{"formula": "rhombohedral TiPt2Al4", "sg": "#166", "case": "(11-20) biaxial strain, ε = +0.75%", "xc": "PBEsol", "net spin moment [μB per atom]": 0.10}
{"formula": "Co3Ni2Cu", "sg": "P4mm", "xc": "PBEsol", "net spin moment [μB per atom]": 0.98}
{"formula": "PtCo2", "sg": "Fd-3m", "case": "spins tetrahedral", "xc": "LDA", "net spin moment [μB per atom]": 0.00}
{"formula": "cubic elemental iron", "sg": "#225", "case": "two-up, two-down spin sequence", "xc": "r2SCAN", "net spin moment [μB per atom]": 0.00, "expt.": "Fe (Im-3m): saturation moment per atom = 2.216 μB (extrapolated to 0 K)"}
{"formula": "hexagonal Ti2Cd", "sg": "#194", "xc": "r2SCAN", "net spin moment [μB per atom]": 0.71}
{"formula": "tetragonal Na2MnSiSe4", "sg": "#81", "xc": "HSE12", "net spin moment [μB per atom]": 0.00}
{"formula": "rhombohedral Li2MgCoN2", "sg": "#160", "xc": "r2SCAN", "remark": "not the ground state", "net spin moment [μB per atom]": 0.50}
{"formula": "vanadium oxymonochloride", "case": "freestanding sheet", "xc": "r2SCAN", "net spin moment [μB per atom]": 0.67}